First-principles data

formula & space group & functional & volumetric cohesive energy from auxiliary-field quantum Monte Carlo [eV/Å³] \\
\hline
BeCdSi2P4 & I-4, No. 82 & derived from r2SCAN and from AFQMC on cohesion (with the RPA's size correction) & 0.2045 \\
AlSiSe & R-3m, No. 166 & derived from r2SCAN and from AFQMC on cohesion (with the RPA's size correction) & 0.1768 \\
LiAlGeS4 & I-4, No. 82 & derived from r2SCAN and from AFQMC on cohesion (with the RPA's size correction) & 0.1862 \\
Zn2As2O7 & C2/m, No. 12 & derived from r2SCAN and from AFQMC on cohesion (with the RPA's size correction) & 0.3451 \\